Relaxed structures from a DFT study of Si on P's site at the P core of the 30° Shockley partial in GaP (F-43m)

They can include metastable forms and reference structures, such as a clean host or a free molecule. Learned potentials proposed many of the starting structures, and made any amorphous part.

The defect in the dipole's cell (Ga288P287Si, charge +1), relaxed in r2SCAN:
576
Lattice="20.6184 -18.908 0.9328 19.5518 18.908 -0.8187 0 0 15.4207" pbc="T T T"
P 12.016 9.039 -0.341
Ga 27.622 9.833 -0.281
P 16.536 5.895 -0.174
Ga 25.432 6.684 -0.185
P 18.739 9.034 -0.16
P 25.41 9.033 -0.199
Ga 14.258 9.82 -0.229
Ga 20.965 9.817 -0.152
P 14.283 12.191 -0.211
P 21.068 2.741 -0.058
Ga 16.595 3.536 -0.108
Ga 23.277 3.534 -0.076
P 23.222 5.889 -0.139
Ga 18.763 6.675 -0.142
P 20.969 12.176 -0.124
Ga 16.527 12.968 -0.138
Ga 23.191 12.964 -0.147
P 16.586 15.333 -0.063
P 23.217 15.321 -0.08
Ga 14.624 0.388 0.048
Ga 18.833 16.132 -0.034
P 12.477 -0.431 0.139
Ga 21.185 0.384 0.055
Ga 12.473 -2.795 0.277
Ga 25.815 -2.763 0.256
P 28.166 -6.684 0.399
Ga 10.322 -6.051 0.438
P 30.426 -3.473 0.421
Ga 30.405 -5.867 0.495
P 10.338 -3.753 0.457
P 8.074 -6.741 0.567
Ga 5.876 -2.776 0.695
Ga 32.694 -2.711 0.811
P 5.907 -0.405 0.825
Ga 3.764 0.412 0.905
P 39.62 -0.405 1.035
Ga 37.42 0.401 1.088
P 4.061 2.765 1.149
P 32.844 -0.352 1.181
Ga 6.336 3.53 1.226
P 6.386 5.898 1.319
Ga 33.164 3.622 1.434
P 33.205 5.962 1.471
Ga 8.642 6.649 1.502
Si 9.206 -0.59 1.644
P 11.008 2.708 1.629
P 30.953 2.895 1.621
Ga 28.747 6.752 1.626
P 28.743 9.087 1.634
Ga 10.894 9.844 1.563
Ga 13.217 3.538 1.734
P 13.172 5.901 1.66
P 26.555 5.911 1.735
Ga 15.404 6.681 1.738
P 15.389 9.044 1.711
Ga 24.293 9.811 1.738
P 17.725 2.745 1.845
Ga 26.595 3.556 1.808
P 19.883 5.887 1.796
Ga 22.102 6.671 1.79
P 22.075 9.027 1.773
Ga 17.623 9.822 1.765
P 17.638 12.184 1.792
P 24.287 12.16 1.763
Ga 19.87 12.971 1.813
P 28.881 -0.398 1.936
P 24.398 2.747 1.857
Ga 19.944 3.529 1.859
P 19.918 15.332 1.886
Ga 22.15 16.131 1.873
P 15.659 -0.399 2.034
P 22.315 -0.407 1.994
Ga 11.293 0.367 2.005
Ga 17.865 0.39 1.998
Ga 24.512 0.391 1.977
P 18.01 -16.142 2.104
Ga 20.241 -15.344 2.077
P 20.233 -3.546 2.113
Ga 15.773 -2.756 2.134
Ga 22.452 -2.765 2.122
P 20.299 -12.984 2.158
Ga 15.871 -12.171 2.215
Ga 22.535 -12.201 2.172
P 15.871 -9.82 2.239
P 22.551 -9.838 2.202
Ga 24.788 -9.061 2.249
Ga 18.093 -9.04 2.2
P 18.068 -6.684 2.186
P 24.777 -6.696 2.226
Ga 20.29 -5.904 2.175
P 13.569 -3.555 2.218
P 26.969 -3.546 2.217
Ga 30.931 0.635 2.232
Ga 13.61 -5.91 2.26
Ga 27.011 -5.912 2.299
Ga 9.181 -2.859 2.318
Ga 29.195 -2.727 2.264
P 29.28 -9.874 2.396
Ga 11.421 -9.062 2.368
P 11.406 -6.722 2.393
P 31.534 -6.678 2.451
Ga 6.948 -5.966 2.51
Ga 33.785 -5.921 2.64
P 6.972 -3.635 2.563
P 33.84 -3.552 2.714
Ga 7.26 0.386 2.653
Ga 36.107 -2.78 2.807
P 2.728 -0.407 2.844
Ga 0.537 0.402 2.892
P 36.33 -0.418 3
Ga 34.148 0.375 3.075
P 7.478 2.725 3.156
P 34.253 2.759 3.305
Ga 32.1 6.736 3.417
Ga 9.765 3.433 3.466
P 9.775 5.83 3.462
P 29.861 6.027 3.542
P 12.017 9.037 3.515
Ga 29.879 3.711 3.557
Ga 12.012 6.654 3.561
Ga 14.258 9.818 3.627
Ga 27.629 9.845 3.58
P 14.281 12.188 3.645
P 14.356 2.74 3.703
P 27.728 2.762 3.716
P 16.53 5.89 3.682
P 23.227 5.893 3.717
Ga 18.759 6.673 3.716
Ga 25.439 6.692 3.667
P 18.74 9.035 3.696
P 25.416 9.043 3.657
Ga 20.967 9.821 3.704
P 20.978 12.183 3.732
Ga 16.524 12.965 3.722
Ga 23.204 12.973 3.705
P 21.075 2.744 3.798
Ga 16.586 3.528 3.753
Ga 23.282 3.536 3.778
P 16.579 15.328 3.8
P 23.254 15.336 3.774
Ga 18.821 16.128 3.827
P 19.011 -0.402 3.923
P 25.612 -0.408 3.932
Ga 14.491 0.387 3.942
Ga 21.211 0.388 3.914
Ga 27.798 0.385 3.874
P 21.335 -16.14 3.997
Ga 16.913 -15.339 4.048
Ga 23.58 -15.346 4.014
Ga 19.115 -2.759 4.033
P 12.266 -0.412 4.041
P 16.968 -12.979 4.122
P 23.645 -12.984 4.102
Ga 19.194 -12.191 4.093
P 19.203 -9.831 4.124
Ga 21.432 -9.05 4.126
P 21.413 -6.689 4.111
Ga 16.955 -5.902 4.116
Ga 23.643 -5.913 4.139
P 23.588 -3.552 4.071
P 16.904 -3.547 4.058
Ga 12.433 -2.765 4.136
Ga 25.812 -2.762 4.109
Ga 25.89 -12.207 4.169
P 25.917 -9.837 4.19
Ga 14.764 -9.041 4.179
P 14.741 -6.691 4.17
P 28.172 -6.675 4.249
P 30.44 -3.452 4.25
P 12.551 -9.838 4.261
Ga 28.161 -9.059 4.297
Ga 10.267 -5.9 4.316
Ga 30.41 -5.849 4.339
P 10.224 -3.532 4.321
P 8.063 -6.719 4.425
Ga 5.939 -2.788 4.523
Ga 32.732 -2.747 4.643
P 6.158 -0.416 4.625
Ga 3.931 0.393 4.748
Ga 31.014 0.63 4.733
P 39.588 -0.411 4.909
P 33.065 -0.415 5.017
Ga 37.404 0.403 4.96
P 4.086 2.76 4.999
Ga 6.345 3.543 5.063
P 6.391 5.908 5.172
Ga 33.197 3.628 5.251
P 33.218 5.966 5.32
Ga 8.645 6.653 5.349
P 31.002 2.877 5.424
Ga 10.894 9.847 5.415
P 10.941 2.666 5.499
P 13.15 5.869 5.518
Ga 28.75 6.751 5.488
P 28.745 9.086 5.496
Ga 13.189 3.496 5.595
Ga 26.6 3.556 5.624
P 26.557 5.911 5.589
Ga 15.39 6.662 5.593
Ga 22.105 6.675 5.642
P 15.381 9.03 5.567
P 22.078 9.031 5.629
Ga 17.618 9.814 5.62
Ga 24.297 9.815 5.593
P 17.636 12.178 5.648
P 24.29 12.167 5.623
P 17.732 2.746 5.698
P 24.404 2.748 5.713
Ga 19.949 3.532 5.712
P 19.886 5.89 5.65
Ga 19.869 12.968 5.666
P 19.92 15.331 5.738
Ga 22.151 16.135 5.716
P 15.69 -0.406 5.841
P 29.085 -0.341 5.773
Ga 17.887 0.391 5.827
Ga 24.521 0.392 5.846
Ga 20.237 -15.339 5.933
P 22.321 -0.405 5.867
P 18.007 -16.139 5.957
P 20.299 -12.979 6.012
Ga 22.533 -12.192 6.028
P 18.071 -6.682 6.046
Ga 20.294 -5.902 6.033
P 13.58 -3.566 6.04
P 20.237 -3.544 5.975
Ga 15.782 -2.763 5.975
Ga 22.457 -2.763 5.981
Ga 11.188 0.356 6.031
Ga 15.882 -12.167 6.064
P 15.876 -9.817 6.098
P 22.554 -9.829 6.057
Ga 24.792 -9.051 6.106
Ga 18.098 -9.037 6.057
P 24.788 -6.684 6.081
Ga 13.62 -5.92 6.1
Ga 27.025 -5.897 6.149
P 26.998 -3.525 6.062
Ga 29.23 -2.69 6.095
P 29.281 -9.87 6.249
Ga 11.424 -9.072 6.19
P 11.414 -6.734 6.189
P 31.532 -6.675 6.301
Ga 6.954 -5.967 6.376
P 6.951 -3.623 6.449
Ga 9.166 -2.895 6.362
Ga 33.786 -5.931 6.5
P 33.84 -3.564 6.575
P 2.747 -0.401 6.648
Ga 36.103 -2.779 6.67
Ga 0.549 0.404 6.718
Ga 7.076 0.398 6.669
P 36.313 -0.413 6.886
Ga 34.145 0.434 6.928
P 9.157 -0.601 7.05
P 7.459 2.731 7.01
P 34.263 2.789 7.153
Ga 9.756 3.451 7.343
Ga 29.882 3.636 7.349
P 9.765 5.839 7.317
Ga 32.102 6.746 7.26
P 29.883 5.974 7.387
Ga 12.008 6.654 7.417
P 12.014 9.037 7.368
Ga 27.624 9.831 7.438
P 16.532 5.894 7.537
Ga 25.435 6.684 7.519
P 25.412 9.035 7.512
Ga 14.258 9.813 7.484
P 14.283 12.185 7.504
P 14.373 2.737 7.556
P 27.72 2.784 7.562
Ga 16.595 3.536 7.603
Ga 23.281 3.536 7.629
P 23.224 5.891 7.573
Ga 18.761 6.674 7.569
P 18.738 9.034 7.552
Ga 20.965 9.818 7.559
P 20.968 12.176 7.588
Ga 16.526 12.965 7.577
Ga 23.191 12.962 7.563
P 23.212 15.32 7.631
Ga 27.895 0.438 7.66
P 21.073 2.743 7.654
P 16.586 15.331 7.657
Ga 18.833 16.131 7.684
P 21.339 -16.139 7.848
P 18.984 -0.399 7.787
P 25.699 -0.397 7.771
Ga 14.628 0.391 7.766
Ga 21.194 0.387 7.774
Ga 16.932 -15.33 7.905
Ga 23.584 -15.346 7.861
Ga 19.2 -12.187 7.949
P 16.893 -3.542 7.916
P 23.608 -3.542 7.925
Ga 19.107 -2.756 7.889
P 12.473 -0.446 7.85
P 16.974 -12.973 7.977
P 23.645 -12.984 7.952
Ga 25.891 -12.21 8.024
P 19.21 -9.828 7.98
P 25.916 -9.839 8.047
Ga 14.757 -9.038 8.033
Ga 21.438 -9.045 7.983
P 14.731 -6.686 8.029
P 21.423 -6.684 7.966
Ga 16.949 -5.899 7.972
Ga 23.654 -5.905 7.993
Ga 12.496 -2.811 7.984
Ga 25.837 -2.757 7.954
P 12.535 -9.817 8.116
P 28.168 -6.679 8.104
P 30.423 -3.467 8.102
Ga 28.16 -9.064 8.151
Ga 10.32 -6.057 8.156
Ga 30.406 -5.866 8.195
P 10.348 -3.746 8.162
P 8.073 -6.739 8.281
Ga 5.868 -2.791 8.393
Ga 32.696 -2.782 8.488
P 5.905 -0.415 8.527
Ga 3.757 0.419 8.631
P 32.962 -0.407 8.806
P 39.621 -0.407 8.766
Ga 37.425 0.403 8.819
P 4.06 2.768 8.862
Ga 6.336 3.531 8.931
P 6.385 5.897 9.032
Ga 33.223 3.64 9.103
Ga 30.982 0.64 9.22
P 33.215 5.972 9.167
Ga 8.641 6.647 9.213
P 9.212 -0.607 9.318
P 10.985 2.69 9.335
P 30.995 2.92 9.301
Ga 28.762 6.728 9.331
P 28.75 9.07 9.348
Ga 10.893 9.839 9.272
Ga 13.212 3.52 9.445
P 13.161 5.885 9.37
P 26.56 5.913 9.442
Ga 15.398 6.671 9.45
P 15.384 9.036 9.425
Ga 24.298 9.818 9.448
Ga 26.595 3.562 9.485
P 19.883 5.89 9.506
Ga 22.103 6.676 9.498
P 22.079 9.032 9.484
Ga 17.62 9.817 9.477
P 17.635 12.18 9.506
P 24.296 12.172 9.473
Ga 19.868 12.967 9.526
P 17.725 2.746 9.555
P 24.406 2.748 9.563
Ga 19.944 3.532 9.566
P 19.916 15.329 9.602
Ga 22.147 16.129 9.588
P 15.658 -0.402 9.746
P 22.347 -0.403 9.704
P 28.994 -0.388 9.691
Ga 11.306 0.365 9.704
Ga 17.865 0.391 9.707
Ga 24.555 0.393 9.678
P 18.013 -16.138 9.817
Ga 20.245 -15.341 9.791
P 20.243 -3.542 9.824
Ga 15.78 -2.759 9.844
Ga 22.465 -2.761 9.831
P 20.3 -12.98 9.869
Ga 15.886 -12.166 9.918
Ga 22.536 -12.197 9.884
P 15.876 -9.817 9.948
P 22.555 -9.833 9.914
Ga 18.099 -9.037 9.909
P 18.075 -6.682 9.897
P 24.785 -6.686 9.938
Ga 20.298 -5.9 9.885
P 13.577 -3.563 9.93
P 26.993 -3.534 9.924
Ga 24.791 -9.054 9.962
Ga 13.617 -5.919 9.969
Ga 27.023 -5.907 10.008
Ga 9.195 -2.894 10.015
Ga 29.236 -2.756 9.979
P 29.278 -9.875 10.106
Ga 11.424 -9.071 10.075
P 11.41 -6.728 10.103
P 31.529 -6.681 10.158
Ga 6.96 -5.957 10.221
P 6.975 -3.609 10.27
Ga 7.209 0.381 10.339
Ga 33.78 -5.931 10.354
P 33.825 -3.555 10.428
Ga 36.091 -2.782 10.52
P 2.72 -0.41 10.561
Ga 0.529 0.403 10.615
P 36.261 -0.408 10.717
Ga 34.091 0.453 10.777
P 7.502 2.702 10.849
P 34.25 2.801 11.017
Ga 32.111 6.724 11.123
Ga 9.786 3.433 11.196
P 9.775 5.827 11.171
P 29.881 5.977 11.249
P 12.014 9.034 11.225
Ga 29.849 3.65 11.258
Ga 12.012 6.65 11.274
Ga 14.255 9.818 11.34
Ga 27.632 9.842 11.287
P 14.353 2.738 11.415
P 27.699 2.782 11.429
P 16.528 5.887 11.393
P 23.227 5.895 11.424
Ga 18.758 6.671 11.425
Ga 25.438 6.693 11.374
P 18.74 9.033 11.407
P 25.417 9.045 11.366
Ga 20.967 9.82 11.415
P 14.275 12.192 11.361
P 20.979 12.181 11.442
Ga 16.519 12.967 11.432
Ga 23.206 12.971 11.418
P 21.075 2.744 11.503
Ga 16.586 3.526 11.462
Ga 23.281 3.539 11.482
P 16.569 15.333 11.512
P 23.256 15.333 11.484
Ga 18.814 16.129 11.539
P 19.013 -0.403 11.625
P 25.663 -0.407 11.639
Ga 14.476 0.385 11.642
Ga 21.214 0.389 11.612
Ga 27.838 0.443 11.592
P 21.334 -16.139 11.713
Ga 23.58 -15.346 11.73
Ga 19.116 -2.76 11.741
P 12.238 -0.419 11.745
Ga 16.931 -15.329 11.761
P 16.968 -12.971 11.835
P 23.642 -12.984 11.814
Ga 19.196 -12.187 11.805
P 19.205 -9.827 11.835
Ga 21.435 -9.046 11.838
P 21.418 -6.685 11.822
Ga 16.957 -5.904 11.825
P 16.905 -3.549 11.769
P 23.6 -3.546 11.782
Ga 12.44 -2.773 11.845
Ga 25.83 -2.767 11.82
Ga 25.889 -12.212 11.884
P 25.915 -9.842 11.902
Ga 14.764 -9.046 11.888
P 14.742 -6.696 11.882
Ga 23.649 -5.909 11.85
P 12.551 -9.849 11.968
Ga 28.158 -9.067 12.009
P 28.165 -6.683 11.963
Ga 10.266 -5.9 12.018
P 10.226 -3.52 12.03
P 30.423 -3.481 11.979
P 8.065 -6.718 12.136
Ga 30.406 -5.879 12.058
Ga 5.939 -2.789 12.249
P 6.165 -0.423 12.334
Ga 32.694 -2.775 12.356
Ga 3.93 0.392 12.45
P 39.55 -0.408 12.618
P 32.937 -0.398 12.68
Ga 37.356 0.408 12.678
P 4.091 2.755 12.708
Ga 6.358 3.516 12.782
P 6.396 5.888 12.877
Ga 33.212 3.639 12.987
P 33.21 5.972 13.04
Ga 8.647 6.647 13.064
Ga 10.894 9.841 13.129
Ga 30.96 0.642 13.163
P 10.95 2.668 13.215
P 30.983 2.924 13.185
P 13.152 5.871 13.23
Ga 28.753 6.734 13.195
P 28.747 9.073 13.196
Ga 13.193 3.499 13.312
P 26.553 5.915 13.297
Ga 15.391 6.664 13.305
P 15.382 9.031 13.277
P 22.078 9.03 13.338
Ga 17.618 9.815 13.329
Ga 24.297 9.815 13.304
P 24.292 12.166 13.334
P 17.731 2.746 13.406
P 24.391 2.747 13.418
Ga 19.948 3.531 13.42
Ga 26.578 3.567 13.361
P 19.886 5.889 13.359
Ga 22.105 6.674 13.352
P 17.636 12.179 13.355
Ga 19.869 12.968 13.375
P 19.921 15.33 13.444
Ga 22.153 16.134 13.427
P 15.683 -0.406 13.539
Ga 17.881 0.39 13.525
Ga 24.511 0.391 13.541
Ga 20.233 -15.34 13.648
P 22.314 -0.407 13.56
P 28.968 -0.396 13.563
P 17.997 -16.138 13.676
P 20.294 -12.98 13.725
Ga 22.529 -12.194 13.741
Ga 20.292 -5.903 13.743
P 20.235 -3.545 13.683
Ga 15.776 -2.762 13.683
Ga 22.454 -2.764 13.688
Ga 11.159 0.348 13.745
Ga 15.881 -12.167 13.781
P 15.872 -9.818 13.811
P 22.551 -9.832 13.769
Ga 24.789 -9.057 13.818
Ga 18.095 -9.038 13.769
P 18.069 -6.683 13.758
P 24.782 -6.69 13.793
Ga 13.617 -5.918 13.809
P 13.573 -3.563 13.756
P 26.985 -3.538 13.786
Ga 11.424 -9.077 13.895
P 11.413 -6.739 13.89
Ga 27.019 -5.911 13.868
Ga 29.228 -2.762 13.854
P 29.28 -9.876 13.96
P 31.529 -6.681 14.02
Ga 6.955 -5.96 14.09
Ga 9.168 -2.871 14.08
Ga 33.776 -5.916 14.215
P 6.956 -3.619 14.166
P 33.815 -3.54 14.3
P 2.741 -0.403 14.344
Ga 36.083 -2.774 14.381
Ga 0.545 0.403 14.413
Ga 7.096 0.386 14.383
P 36.23 -0.403 14.592
P 9.168 -0.595 14.721
Ga 34.039 0.441 14.715
P 7.47 2.724 14.73
P 34.238 2.795 14.893
P 9.769 5.839 15.03
Ga 32.092 6.746 14.991
Ga 9.77 3.449 15.068
P 29.868 5.982 15.107
Ga 12.011 6.657 15.13
Ga 29.847 3.648 15.155
P 14.377 2.739 15.269
P 27.689 2.78 15.281
Ga 27.796 0.433 15.447
P 18.974 -0.4 15.488
P 25.623 -0.407 15.479
P 21.339 -16.141 15.556
Ga 16.916 -15.334 15.625
Ga 23.586 -15.35 15.573
P 23.591 -3.551 15.635
P 16.886 -3.541 15.625
Ga 19.101 -2.757 15.597
P 16.965 -12.976 15.694
P 23.646 -12.987 15.66
Ga 19.193 -12.191 15.663
Ga 25.894 -12.219 15.731
P 19.204 -9.831 15.691
Ga 21.433 -9.05 15.694
Ga 14.752 -9.037 15.747
P 14.725 -6.684 15.74
P 21.415 -6.69 15.677
Ga 16.943 -5.898 15.683
Ga 23.644 -5.912 15.705
P 12.529 -9.816 15.828
P 25.916 -9.846 15.754
Ga 28.159 -9.068 15.863
